Simulation summary

MnAs4S7 in C2/m, monoclinic / r2SCAN+rVV10 / nearest-neighbour bond length d(As–S): 2.28 Å / nearest-neighbour bond length d(Mn–S): 2.49 Å
Sr5CaAs4 in Immm / r2SCAN+rVV10 / nearest-neighbour bond length d(Sr–As): 3.01 Å / nearest-neighbour bond length d(Ca–As): 3.07 Å